DFT results

Compound; Symmetry; System; Method; Remark; Distance between Fe and its 2 nearest O neighbours [Å]; Harmonic iron–oxygen stretch constant for the 2 closest oxygen atoms [eV/Å²]; Distance from Fe to each of its 3rd to 4th closest O neighbors [Å]; Spring constant for stretching between iron and the 3rd to 4th closest oxygen atoms [eV/Å²]; 5th shortest Fe–O interatomic distance [Å]; Fe–O stretching force constant for the 5th nearest O atom [eV/Å²]
rhombohedral GaInO4Zn; R3m; substitutional Fe impurity at the Zn site, ordered model, charge +1, 5 unpaired electrons; DFT-PBEsol; its small supercell probably lowers the symmetry; 1.92; 7.6; 1.92; 7.9; 2.39; -1.0